First-principles data

crystal & symmetry & functional & result \\
\hline
cubic F$_{6}$Fr$_{2}$TlY & Fm$\bar{3}$m & r2SCAN meta-GGA & NN Y–F separation 2.17 Å; NN Tl–F separation 2.68 Å; NN Fr–F separation 3.44 Å \\
tetragonal AlLi$_{2}$O$_{4}$Tl & I$\bar{4}$2m & r2SCAN meta-GGA & NN Al–O separation 1.77 Å; NN Li–O separation 1.97 Å; NN Tl–O separation 2.16 Å \\
tetragonal Al$_{4}$GePd & I4$_{1}$/amd & r2SCAN meta-GGA & NN Pd–Al separation 2.53 Å; NN Al–Ge separation 2.65 Å \\
monoclinic Ag$_{6}$ScY$_{2}$ & C2/m & r2SCAN meta-GGA & first-neighbor distance r(Ag–Ag) 2.89 Å; NN Sc–Ag separation 2.96 Å; NN Y–Ag separation 3.00 Å \\
trigonal Ba$_{3}$Fe$_{2}$O$_{9}$Sr & P$\bar{3}$m1 & r2SCAN+U & NN Fe–O separation 1.79 Å; NN Sr–O separation 2.36 Å; NN Ba–O separation 2.76 Å \\
BiCr2GeO8 & Cmmm & r2SCAN+U & NN Ge–O separation 1.88 Å; NN Cr–O separation 1.92 Å; NN Bi–O separation 2.05 Å \\
Pt2ZnAl2 & P-3m1 & r2SCAN meta-GGA & NN Pt–Al separation 2.49 Å; NN Pt–Zn separation 2.59 Å \\
Cs4RbPu3O12 & I4/mmm & r2SCAN meta-GGA & NN Pu–O separation 1.81 Å; NN Rb–O separation 2.65 Å; NN Cs–O separation 3.17 Å \\
VPd12Sn3 & P4/mmm & r2SCAN meta-GGA & first-neighbor distance r(Pd–Pd) 2.73 Å; NN V–Pd separation 2.73 Å; NN Pd–Sn separation 2.81 Å \\
orthorhombic Ni$_{3}$SiW$_{2}$ & Amm2 & r2SCAN meta-GGA & NN Ni–Si separation 2.24 Å; first-neighbor distance r(Ni–Ni) 2.31 Å; NN W–Ni separation 2.68 Å \\
C12H22O2 & P21 & r2SCAN+rVV10 & NN H–O separation 0.98 Å; NN C–H separation 1.09 Å; first-neighbor distance r(C–C) 1.34 Å \\
orthorhombic Au$_{2}$Ca$_{8}$Rh$_{3}$ & Cmmm & r2SCAN meta-GGA & NN Ca–Rh separation 2.94 Å; NN Ca–Au separation 3.08 Å \\